DFT results

Compound & Symmetry & Method & Result \\
\hline
CsMnInCl4 & P21/m & r²SCAN+U+rVV10 shifted to the HSE06 gap & long-wavelength index of refraction 1.86; electronic contribution to the dielectric constant 3.47; index of refraction at 589 nm 1.93; optical birefringence (λ → ∞) 0.047; refractive-index anisotropy at 589 nm 0.069; Abbe number (ν_d) 17 \\
CeP2O6F2 & P-3m1 & r²SCAN+rVV10 shifted to the HSE06 gap & long-wavelength index of refraction 1.75; electronic contribution to the dielectric constant 3.05; index of refraction at 589 nm 1.81; optical birefringence (λ → ∞) 0.142; refractive-index anisotropy at 589 nm 0.177; Abbe number (ν_d) 13 \\
LiPuO3 & Pnma & r²SCAN shifted to the HSE06 gap & long-wavelength index of refraction 2.35; electronic contribution to the dielectric constant 5.54; index of refraction at 589 nm 2.63; optical birefringence (λ → ∞) 0.127; refractive-index anisotropy at 589 nm 0.141; direct absorption onset at α = 1 μm⁻¹ 2.31 eV \\
Fr2KMo3F12 & R-3m & r²SCAN+U shifted to the HSE06 gap & long-wavelength index of refraction 1.57; electronic contribution to the dielectric constant 2.46; index of refraction at 589 nm 1.59; optical birefringence (λ → ∞) 0.032; refractive-index anisotropy at 589 nm 0.034; Abbe number (ν_d) 50 \\